Computed values

According to PBE+U, an isolated sheet of SnGeCr2Te6 (remark: doubtful: it includes the strain energy of another functional's geometry) has a mixing energy relative to isostructural GeCrTe3 and SnCrTe3 sheets of 6.392 meV atom⁻¹.